Sn5C3Ge2 in No. 156, neutral Ge-site vacancy (site 1 of 2), vs. pure elements, 30 atoms/cell by r²SCAN → defect formation energy -0.86 eV
Pd6ScMg in No. 123, neutral Sc-on-Mg antisite defect, vs. pure elements, 32 atoms/cell by AM05 (remark: doubtful: it includes the strain energy of another functional's geometry) → defect formation energy -1.66 eV
MgMnSn4 in Fmmm, neutral Mn interstitial, 24-atom cell, from the pure elements by LDA (remark: doubtful: it includes the strain energy of another functional's geometry) → defect formation energy 0.86 eV
ordered Sn0.5Si2.5Ge2C in No. 1, neutral Si-site vacancy (site 4 of 5), vs. pure elements, 24 atoms/cell by BEEF-vdW (remark: doubtful: it includes the strain energy of another functional's geometry) → defect formation energy -0.95 eV
TaVAl in Imma, neutral V-on-Ta antisite, 36-atom cell, from the pure elements by PET-OMat-S (machine-learned potential) → defect formation energy 0.71 eV
AlTi8C4 in No. 12, neutral native C interstitial, vs. pure elements, 26 atoms/cell by r²SCAN → defect formation energy -0.91 eV
SnGe2Te3 in No. 156, neutral O in an interstitial position, vs. pure elements, 24 atoms/cell by MACE-MPA-0 (machine-learned potential) (remark: doubtful: it includes the strain energy of another functional's geometry) → defect formation energy -1.31 eV
PtMo12Si3 in No. 47, neutral C in an interstitial position, vs. pure elements, 32 atoms/cell by r²SCAN+SOC (remark: doubtful: it includes the strain energy of another functional's geometry) → defect formation energy 2.99 eV
CoIrCaSi2 in No. 119, neutral Si-site vacancy, vs. pure elements, 25 atoms/cell by TM (remark: doubtful: it includes the strain energy of another functional's geometry) → defect formation energy 4.08 eV
Sn3GaMg4Ba2 in No. 115, neutral Mg-site vacancy (site 3 of 3), vs. pure elements, 30 atoms/cell by PBEsol (remark: doubtful: the cell's symmetry or starting geometry may have kept it from a lower structure) → defect formation energy 0.89 eV
Rh4MnLa2Ge3 in No. 115, neutral Mn-on-La antisite defect, vs. pure elements, 30 atoms/cell by PBEsol (remark: not the ground state) → defect formation energy 3.76 eV
RhCa2 in No. 140, neutral Ca-site vacancy, 24-atom cell, Ca-rich growth conditions by PET-OMAD-S (machine-learned potential) → defect formation energy 1.94 eV